First-principles data

Within HSE06, Si5Ge3 (Cm) is found to have an alloy formation energy referenced to the P63/mmc phases of silicon and germanium of 14.32 meV per atom.